DFT results

Task: estimate the r2SCAN+D3(BJ) result for TaPt2S2Se4 [Cm, No. 8].
Answer: density of states within about 0.2 eV of the Fermi level 0.426 states/eV per atom

Q: What does HSE06 give for the YZr5N6 (010) surface [C2/m, No. 12] (14.6-Å-thick slab)?
A: The density of states within about 0.2 eV of the Fermi level is 0.258 states/eV per atom.

Task: estimate the HSE06 result for the Mg2Sc6N (111) surface [Fm-3m, No. 225] (15.7-Å-thick slab).
Answer: density of states within about 0.2 eV of the Fermi level 0.601 states/eV per atom

Q: What does r2SCAN give for the Ti3Ru4Al (100) surface [I4/mmm, No. 139] (8.6-Å-thick slab)?
A: The density of states within about 0.2 eV of the Fermi level is 0.605 states/eV per atom.